Calculated properties

Formula, Symmetry, Method, Closest Ni–Si contact distance [Å], Closest Ca–Si contact distance [Å]
CaNiSi3, "Cmmm, no. 65", DFT-r2SCAN, 2.26, 3.00